First-principles data

Crystal  Symmetry  Functional  Result
orthorhombic LaP₃O₉  No. 52  a learned potential, harmonic, on a structure that the potential relaxed and DFT didn't  lowest optical phonon at Γ (negative if imaginary) by a learned potential -37 cm⁻¹; highest phonon at Γ without the LO shift by a learned potential 1380 cm⁻¹; lowest phonon among the waves that double the cell (negative if imaginary) by a learned potential -52 cm⁻¹; most imaginary phonon (negative, or 0 if there is none) by a learned potential -52 cm⁻¹; top of the phonon spectrum by a learned potential 1381 cm⁻¹
ullmannite-type PdSbS  No. 198  a learned potential, harmonic, on a structure that the potential relaxed and DFT didn't  lowest optical phonon at Γ (negative if imaginary) by a learned potential 81 cm⁻¹; highest phonon at Γ without the LO shift by a learned potential 289 cm⁻¹; lowest phonon among the waves that double the cell (negative if imaginary) by a learned potential 52 cm⁻¹; most imaginary phonon (negative, or 0 if there is none) by a learned potential 0 cm⁻¹; top of the phonon spectrum by a learned potential 297 cm⁻¹; mean phonon frequency by a learned potential 174 cm⁻¹